Computed values

ordered Cd0.5Hg0.5S [P4/mmm, #123] / HSE06 (remark: doubtful: it includes the strain energy of another functional's geometry) / energy relative to the composition-weighted average of CdS and HgS in their Fm-3m forms: 3.264 meV atom⁻¹